First-principles data

According to RPBE, Mo self-diffusion along the Σ9 (221)[1-10] symmetric tilt grain boundary in bcc Mo (remark: the same calculation in r2SCAN missed its lab check) has an energy barrier for molybdenum-vacancy migration parallel to [1$\bar{1}$0] of 0.05 eV, an energy barrier for molybdenum-vacancy migration parallel to [11$\bar{4}$] of 1.52 eV, a self-interstitial migration barrier along [1$\bar{1}$0] (Mo) of 0.69 eV and a self-interstitial migration barrier along [11$\bar{4}$] (Mo) of 1.42 eV.

At the r2SCAN meta-GGA level, Mo self-diffusion along the coincidence interface of Mo(110) with Ta-terminated WC-type TaN(0001) (matched at 15:14 surface cells, rotated by 0.4°, TaN strained by 1.4% and -0.7%) (remark: this method missed its lab check; an idealized interface) shows an energy barrier for molybdenum-vacancy migration parallel to [$\bar{1}$11] of 1.37 eV and an energy barrier for molybdenum-vacancy migration parallel to [1$\bar{1}$2] of 1.13 eV.